Simulation summary

1. coesite (silicon(IV) oxide), ε_biax = +1.2% in the (100) plane: PET-OMAD-S (machine-learned potential) strain energy 2.070 meV atom⁻¹, ⟨σ_∥⟩ (tension positive) 2.299 GPa
2. tetragonal VZn2AcN4 (I-42m, #121), ε_[001] = -1%, uniaxial: r2SCAN strain energy 0.349 meV atom⁻¹, tension-positive uniaxial stress -0.854 GPa
3. rutile germanium(IV) oxide (P42/mnm, #136), sheared by +3% between the [001] and [100] axes: PBEsol strain energy 3.740 meV atom⁻¹, τ 4.216 GPa
4. tetragonal AlInP2 (I-42d, #122), ε_biax = -1.5% in the (001) plane: r2SCAN strain energy 3.790 meV atom⁻¹, ⟨σ_∥⟩ (tension positive) -1.795 GPa
5. tetragonal SnCdAg2Se4 (I-42m, #121), ε_biax = +4.5% in the (110) plane: PET-OMat-S (machine-learned potential) strain energy 24.29 meV atom⁻¹, ⟨σ_∥⟩ (tension positive) 2.893 GPa
6. monoclinic HfSn2GeN4 (Cm, #8), +3% axial strain along [010] at fixed cross-section: PET-MAD-S 1.6+D3(BJ) (machine-learned potential) strain energy 8.276 meV atom⁻¹, tension-positive uniaxial stress 5.699 GPa
7. orthorhombic lanthanum yttriate, ε_biax = +2.4% in the (001) plane: PBEsol strain energy 11.67 meV atom⁻¹, ⟨σ_∥⟩ (tension positive) 5.072 GPa
8. rhombohedral Sn2Au (R-3m, #166), sheared by +1.5% between the [11-20] and [0001] axes: HSE06 (remark: doubtful) strain energy 0.272 meV atom⁻¹, τ 0.248 GPa
9. orthorhombic CdAg2SiS4 (Pmn21, #31), ε_biax = -2.4% in the (010) plane: PBEsol strain energy 5.754 meV atom⁻¹, ⟨σ_∥⟩ (tension positive) -1.707 GPa
10. triclinic Sn2CdMgP2As2 (P1, #1), ε_[100] = +1.5%, uniaxial: PBEsol strain energy 0.831 meV atom⁻¹, tension-positive uniaxial stress 0.689 GPa
11. rhombohedral Hf2SrBaO6 (R3, #146), sheared by +2.25% between the [0001] and [11-20] axes: r2SCAN strain energy 1.077 meV atom⁻¹, τ 0.996 GPa
12. tetragonal Pd2Ta3 (I4/mmm, #139), ε_biax = -2% in the (001) plane: SevenNet-0 (machine-learned potential) strain energy 5.137 meV atom⁻¹, ⟨σ_∥⟩ (tension positive) -2.401 GPa
13. rhombohedral HgCaI2 (R-3m, #166), ε_biax = +4.5% in the (11-20) plane: rev-vdW-DF2 strain energy 9.493 meV atom⁻¹, ⟨σ_∥⟩ (tension positive) 0.727 GPa
14. triclinic Ca2V2O7 (calcium pyrovanadate) (P-1, #2), ε_[010] = +1.5%, uniaxial: PET-OMat-S (machine-learned potential) strain energy 1.068 meV atom⁻¹, tension-positive uniaxial stress 1.651 GPa
15. orthorhombic ZrO2 (zirconium(IV) oxide) (Pca21, #29), sheared by +3.6% between the [001] and [010] axes: BLYP strain energy 3.531 meV atom⁻¹, τ 2.587 GPa
16. orthorhombic InTaO4 (indium orthotantalate) (Cmmm, #65), sheared by +1.5% between the [010] and [100] axes: r2SCAN strain energy 0.260 meV atom⁻¹, τ 0.450 GPa
17. wurtzite GaP (P63mc), +1.6% uniaxial strain along [11-20]: r2SCAN strain energy 2.276 meV atom⁻¹, tension-positive uniaxial stress 2.359 GPa
18. tetragonal SiGe (P4322, #95), ε_[001] = +2.4%, uniaxial: PBEsol strain energy 4.169 meV atom⁻¹, tension-positive uniaxial stress 2.668 GPa
19. CdI2-type silicon(IV) sulfide (P-3m1, #164), +1% axial strain along [11-20] at fixed cross-section: optB88-vdW strain energy 0.995 meV atom⁻¹, tension-positive uniaxial stress 1.848 GPa
20. rhombohedral ZnBeS2 (R3m, #160), ε_biax = +1.6% in the (0001) plane: MACE-MPA-0 (machine-learned potential) strain energy 4.447 meV atom⁻¹, ⟨σ_∥⟩ (tension positive) 2.526 GPa
21. chalcopyrite-type CuPN2, ε_[001] = +2.4%, uniaxial: r2SCAN strain energy 3.755 meV atom⁻¹, tension-positive uniaxial stress 5.520 GPa
22. rhombohedral GaIn3ScN5 (R3m, #160), -2.25% biaxial strain parallel to (0001), zero out-of-plane strain: PET-MAD-S 1.6+D3(BJ) (machine-learned potential) strain energy 16.46 meV atom⁻¹, ⟨σ_∥⟩ (tension positive) -8.569 GPa
23. monoclinic Hg2Zn3CdS5Se (Cm, #8), ε_biax = +1.2% in the (001) plane: PET-MAD-S 1.6+D3(BJ) (machine-learned potential) strain energy 2.216 meV atom⁻¹, ⟨σ_∥⟩ (tension positive) 1.288 GPa
24. α-V2O5 (Pmmn), +1.5% biaxial strain in the (100) plane: r2SCAN strain energy 1.920 meV atom⁻¹, ⟨σ_∥⟩ (tension positive) 1.535 GPa
25. trigonal NbHfLaO6 (P-31c, #163), ε_biax = +0.5% in the (0001) plane: SevenNet-l3i5+D3(BJ) (machine-learned potential) strain energy 0.599 meV atom⁻¹, ⟨σ_∥⟩ (tension positive) 1.339 GPa
26. rhombohedral Al3GaSbAs3 (R3m, #160), ε_[1-100] = -1.2%, uniaxial: SCAN+rVV10 strain energy 1.176 meV atom⁻¹, tension-positive uniaxial stress -1.341 GPa
27. chalcopyrite magnesium silicon nitride, ε_biax = +2% in the (001) plane: PBEsol strain energy 3.911 meV atom⁻¹, ⟨σ_∥⟩ (tension positive) 2.950 GPa
28. WAlO4 (C2/m), +1% biaxial strain in the (010) plane: PET-OMat-S+D3(BJ) (machine-learned potential) (remark: doubtful) strain energy 2.484 meV atom⁻¹, ⟨σ_∥⟩ (tension positive) 3.836 GPa
29. orthorhombic InVO4 (indium orthovanadate) (Cmcm, #63), ε_biax = +1.5% in the (100) plane: PET-MAD-S 1.6+D3(BJ) (machine-learned potential) strain energy 2.249 meV atom⁻¹, ⟨σ_∥⟩ (tension positive) 1.776 GPa
30. hexagonal diamond elemental silicon, +3% biaxial strain parallel to (10-10), zero out-of-plane strain: LDA strain energy 24.91 meV atom⁻¹, ⟨σ_∥⟩ (tension positive) 6.256 GPa
31. Mg2Sn2P3As (C2), +1.5% biaxial strain in the (001) plane: PET-MAD-S 1.6 (machine-learned potential) strain energy 3.006 meV atom⁻¹, ⟨σ_∥⟩ (tension positive) 1.249 GPa
32. B2PSb (R3m), +1.5% biaxial strain in the (0001) plane: PET-OMat-S (machine-learned potential) strain energy 5.871 meV atom⁻¹, ⟨σ_∥⟩ (tension positive) 4.088 GPa